Computed values

| Compound | Space group | Case | Functional | Remark | Defect formation energy [eV] |
|---|---|---|---|---|---|
| Zr2TiNbN4 | P-6m2 | neutral N vacancy (7-fold site), 72-atom cell, from the pure elements | HSE | doubtful: it includes the strain energy of another functional's geometry | 2.65 |
| Y₆NiSb₂ | P6̄2m | neutral Y vacancy (VY) (11-fold site), 27-atom supercell, referenced to the pure elements | GGA-PBEsol | - | 2.03 |
| LaCoBC | P4/nmm | neutral native C interstitial (Cᵢ), 32-atom supercell, referenced to the pure elements | HSE | doubtful: it includes the strain energy of another functional's geometry | -0.99 |
| YbHg | Pm3̄m | neutral Yb vacancy (VYb), supercell of 32 atoms, under ytterbium-rich conditions | PET-OMat-S (machine-learned potential) | - | 1.33 |
| Mg₂AuAg | P4/mmm | neutral Mg on the Au site (MgAu), 32-atom supercell, referenced to the pure elements | SevenNet-0 (machine-learned potential) | doubtful: it relaxed to a cell whose proportions differ from the given one's by over 8% | 1.17 |
| MgCd₂Zn₃Se₆ | P3m1 | neutral Mg on the Cd site (MgCd) (site 1 of 2), 36-atom supercell, referenced to the pure elements | r²SCAN | - | -1.50 |
| MnSb4Se7 | C2/m | neutral O interstitial, 36-atom cell, from the pure elements | DFT-LDA | not the ground state; doubtful: it includes the strain energy of another functional's geometry | -1.50 |
| Ba₂IrPt₃Ge₄ | P4̄m2 | neutral native Ba interstitial (Baᵢ), 30-atom supercell, referenced to the pure elements | PET-OMAD-S (machine-learned potential) | - | 3.87 |
| CuInSn₂ | P4/mmm | neutral Cu vacancy (VCu), 32-atom supercell, referenced to the pure elements | DFT-LDA | doubtful: it includes the strain energy of another functional's geometry | -0.27 |
| Hf₃TiS₂Se₆ | C2/m | neutral Se on the S site (SeS), 36-atom supercell, referenced to the pure elements | rVV10 | - | 0.60 |
| Nb₂PtNi | P4/mmm | neutral Pt on the Nb site (PtNb), 32-atom supercell, referenced to the pure elements | HSE | doubtful: it includes the strain energy of another functional's geometry | -0.13 |
| In₄Al₂N₃P₃ | Cm | neutral In vacancy (VIn) (next to 1 N and 3 P), 36-atom supercell, referenced to the pure elements | PET-OMat-S (machine-learned potential) | - | 2.36 |
| Nb2RhCo | P4/mmm | neutral Nb vacancy, 32-atom cell, from the pure elements | PET-OMat-S (machine-learned potential) | - | 1.73 |
| La₂Pd₄AuAl₃ | P4̄m2 | neutral Al on the La site (AlLa), 40-atom supercell, referenced to the pure elements | MACE-MPA-0 (machine-learned potential) | - | 2.19 |
| Ba₂MgPd₄Sb₃ | P4̄m2 | neutral Pd on the Sb site (PdSb) (4-fold site), 30-atom supercell, referenced to the pure elements | GGA-PBEsol | - | 2.11 |
| KNaS | P4/nmm | neutral K on the Na site (KNa), 24-atom supercell, referenced to the pure elements | GGA-PBEsol | - | 0.50 |
| MgHf2C | P63/mmc | neutral Hf vacancy, 32-atom cell, from the pure elements | HSE | doubtful: it includes the strain energy of another functional's geometry | 4.69 |
| NaLiSiH6 | P312 | neutral Na-on-Si antisite, 72-atom cell, from the pure elements | vdW-DF-cx | doubtful: it includes the strain energy of another functional's geometry | 6.20 |
| Ni₃InSn₂ | P6/mmm | neutral In vacancy (VIn), 36-atom supercell, referenced to the pure elements | GGA-PBEsol | - | 2.51 |
| HfNi₂Si₃ | C2/m | neutral C at an interstitial site (Cᵢ), 48-atom supercell, referenced to the pure elements | r2SCAN+rVV10 | - | 2.23 |
| TlGeI₃ | Pnma | neutral Tl vacancy (VTl), 40-atom supercell, referenced to the pure elements | HSE | doubtful: it includes the strain energy of another functional's geometry | 2.03 |
| Hg₃Zn₂SeTe₄ | Imm2 | neutral Se on the Te site (SeTe) (site 4 of 4), 30-atom supercell, referenced to the pure elements | r2SCAN+D3(BJ) | - | -0.27 |
| SnSi₃C₂Ge₂ | P3m1 | neutral Ge vacancy (VGe) (site 2 of 2), 32-atom supercell, referenced to the pure elements | GGA-PBEsol | doubtful | 1.09 |
| Hf₄NbC₂N₃ | I4mm | neutral H at an interstitial site (Hᵢ), 50-atom supercell, referenced to the pure elements | r²SCAN | - | 1.40 |